Computed values

At the HSE06 level, Y₄AsS₃ (No. 139) shows a wavenumber of the lowest-lying optical phonon at the Brillouin zone centre (negative if imaginary) of 97.92 cm-1.
According to PET-OMAD-S+D3(BJ) (machine-learned potential), K4ZnSb2 (R-3m) (+1% biaxial strain in the (10-10) plane) has a wavenumber of the lowest-lying optical phonon at the Brillouin zone centre (negative if imaginary) of 23.36 cm-1.
At the PBEsol level, Zr₄CdGa (No. 97) (-1% uniaxial strain along [110]) shows a wavenumber of the lowest-lying optical phonon at the Brillouin zone centre (negative if imaginary) of 85.09 cm-1.
At the r2SCAN level, PbCdSn₂Se₄ (No. 47) (+2.25% shear strain between [100] and [010]) shows a wavenumber of the lowest-lying optical phonon at the Brillouin zone centre (negative if imaginary) of -51.04 cm-1.
According to PBEsol, Mg₂Pb₃S₅ (No. 166) has a wavenumber of the lowest-lying optical phonon at the Brillouin zone centre (negative if imaginary) of 39.44 cm-1.
At the r2SCAN level, Al6P2As3Sb (Pmm2) shows a wavenumber of the lowest-lying optical phonon at the Brillouin zone centre (negative if imaginary) of 64.57 cm-1, a Tr(κL)/3 at room temperature of 33.57 W/m·K and a κl,avg (300 K, no isotope scattering) of 33.84 W/m·K.
At the PBEsol level, Rb₃SeO₄H (No. 215) (on the lattice of Cs3SeO4H) shows a wavenumber of the lowest-lying optical phonon at the Brillouin zone centre (negative if imaginary) of 42.14 cm-1, a relative permittivity εr (electronic contribution, averaged over directions) of 2.446, a static refractive index n(0) averaged over directions of 1.564 and a birefringence Δn (ne − no) of 0.000.
According to r2SCAN, Cd4Mg3Se2Te5 (R3m) (on the lattice of Hg4Mg3Se2Te5) has a wavenumber of the lowest-lying optical phonon at the Brillouin zone centre (negative if imaginary) of 17.85 cm-1.
According to HSEsol, PtPd₂Au (No. 123) has a wavenumber of the lowest-lying optical phonon at the Brillouin zone centre (negative if imaginary) of 118.5 cm-1.
According to PBEsol, Zr₄CSb₂P (No. 164) has a wavenumber of the lowest-lying optical phonon at the Brillouin zone centre (negative if imaginary) of 88.87 cm-1, a phonon contribution to the basal-plane electrical resistivity at room temperature of 55.08 uOhm cm, a phonon-induced electrical resistivity in the c direction at room temperature of 40.27 uOhm cm, an electron-phonon coupling parameter of 0.489 and an electron mean free path λ (300 K) of 4.378 nm.
At the r2SCAN level, Hg4ZnSeTe4 (R3m) shows a wavenumber of the lowest-lying optical phonon at the Brillouin zone centre (negative if imaginary) of 15.58 cm-1.
According to PET-OMat-S (machine-learned potential), CaNb2Ru3 (P4/mmm) has a wavenumber of the lowest-lying optical phonon at the Brillouin zone centre (negative if imaginary) of 75.36 cm-1.
At the PBEsol level, Y₂NBi (No. 129) shows a wavenumber of the lowest-lying optical phonon at the Brillouin zone centre (negative if imaginary) of 49.78 cm-1.
According to PBEsol, RbAsCl3F (P1) (-4.5% biaxial strain in the (001) plane) has a wavenumber of the lowest-lying optical phonon at the Brillouin zone centre (negative if imaginary) of 54.07 cm-1, a relative permittivity εr (electronic contribution, averaged over directions) of 2.889 and a static refractive index n(0) averaged over directions of 1.700.
According to HSE06, InGa₃AlAs₂Sb₃ (No. 8) (at 4.5 GPa) has a wavenumber of the lowest-lying optical phonon at the Brillouin zone centre (negative if imaginary) of 38.61 cm-1.
According to HSE06, CuAuCdGeS₃Te (No. 1) (at 2 GPa) has a wavenumber of the lowest-lying optical phonon at the Brillouin zone centre (negative if imaginary) of 17.94 cm-1.
At the EAM (force field) level, PtAg₃ (No. 221) (+1% uniaxial strain along [111]) shows a wavenumber of the lowest-lying optical phonon at the Brillouin zone centre (negative if imaginary) of 98.82 cm-1.
At the PBEsol level, TaBiV₂O₁₀ (No. 38) (on the lattice of TaNbV2O10) shows a wavenumber of the lowest-lying optical phonon at the Brillouin zone centre (negative if imaginary) of -57.16 cm-1.
At the r2SCAN level, stannite Cu2HgSiTe4 (I-42m) (+2% biaxial strain in the (110) plane) shows a wavenumber of the lowest-lying optical phonon at the Brillouin zone centre (negative if imaginary) of 35.17 cm-1.
According to PET-MAD-S 1.6 (machine-learned potential), Ca₂TeH₂ (No. 139) has a wavenumber of the lowest-lying optical phonon at the Brillouin zone centre (negative if imaginary) of 113.5 cm-1.
According to PBEsol, Ga2NSb (Pmc21) (-1.2% uniaxial strain along [100]) has a wavenumber of the lowest-lying optical phonon at the Brillouin zone centre (negative if imaginary) of 39.30 cm-1.
At the PBEsol level, Pt2AgAu (P2/m) (+1% biaxial strain in the (001) plane) shows a wavenumber of the lowest-lying optical phonon at the Brillouin zone centre (negative if imaginary) of 74.30 cm-1.
At the PET-OMat-S (machine-learned potential) level, D022 niobium trialuminide (No. 139) (-1.5% uniaxial strain along [100]) shows a wavenumber of the lowest-lying optical phonon at the Brillouin zone centre (negative if imaginary) of 173.6 cm-1.
According to EAM (force field), Pt₆MgAl (No. 225) has a wavenumber of the lowest-lying optical phonon at the Brillouin zone centre (negative if imaginary) of 61.08 cm-1.
At the Stillinger-Weber (force field) level, Cd3Zn3SeTe5 (P3m1) (+3% uniaxial strain along [0001]) shows a wavenumber of the lowest-lying optical phonon at the Brillouin zone centre (negative if imaginary) of 28.02 cm-1.
At the r2SCAN level, BaB2SiTe6 (P1) (on the lattice of BaB2SiSe6) shows a wavenumber of the lowest-lying optical phonon at the Brillouin zone centre (negative if imaginary) of 64.01 cm-1.
According to MACE-MPA-0 (machine-learned potential), ZrTiNb₂N₄ (No. 25) has a wavenumber of the lowest-lying optical phonon at the Brillouin zone centre (negative if imaginary) of 146.1 cm-1.
According to r2SCAN, AgCu₂Br₄ (No. 82) has a wavenumber of the lowest-lying optical phonon at the Brillouin zone centre (negative if imaginary) of 37.37 cm-1.
At the HSE06 level, RbScC2O6 (R-3) shows a wavenumber of the lowest-lying optical phonon at the Brillouin zone centre (negative if imaginary) of 83.11 cm-1.
At the PBEsol level, CdZn₄S₄Se (No. 44) shows a wavenumber of the lowest-lying optical phonon at the Brillouin zone centre (negative if imaginary) of 49.98 cm-1, a relative permittivity εr (electronic contribution, averaged over directions) of 6.446, a Tr(κL)/3 at room temperature of 11.66 W/m·K, a κl,avg (300 K, no isotope scattering) of 12.18 W/m·K and a static refractive index n(0) averaged over directions of 2.539.
At the r2SCAN level, monoclinic double perovskite Sr₂CrSbO₆ (No. 12) shows a wavenumber of the lowest-lying optical phonon at the Brillouin zone centre (negative if imaginary) of 53.78 cm-1.
At the CHGNet 0.3.0 (machine-learned potential) level, Cr3Si-type V₃Pt (-1.5% uniaxial strain along [110]) shows a wavenumber of the lowest-lying optical phonon at the Brillouin zone centre (negative if imaginary) of -54.00 cm-1.